Crystal & Space group & System & Method & Rigidity modulus [GPa] & Elastic modulus (E) [GPa] \\
\hline
Fe3Ti3Si2B & P-62m & - & DFT (r2SCAN) & 130 & 309 \\
Li5OCl3 & Cmcm & without spin polarization & DFT (r2SCAN) & 23 & 59 \\
C11b molybdenum digermanide & - & - & DFT (r2SCAN) & 152 & 354 \\
TaIr intermetallic & Cmcm & - & DFT (PBE) & 93.3 & 250 \\
Heusler InTiPd2 & - & - & DFT (PBE) & 27 & 75 \\
gadolinium niobium molybdenum hydride GdNb2Mo2H5 & I4/mmm & - & DFT (r2SCAN) & 68 & 178 \\
Nb5Ge3 & I4/mcm & - & DFT (r2SCAN) & 102 & 260 \\
HgAgTlTeSe & Pnma & - & r2SCAN+rVV10 & 10 & 28 \\